Computed values

r²SCAN gives Ti_Ge in ordered Ge₀.₂₅Si₀.₇₅ in P4̄m2 (ordered alloy) a nearest-neighbour Ti–Si distance, charge state 0 of 2.45 Å and a Ti displacement from the ideal lattice site, charge state 0 of 0.73 Å. HSE gives Tiᵢ in FeSi-type ruthenium monosilicide (remark: the guest may have taken a host atom's site) a nearest-neighbour Ti–Si distance, charge state +2 of 2.42 Å.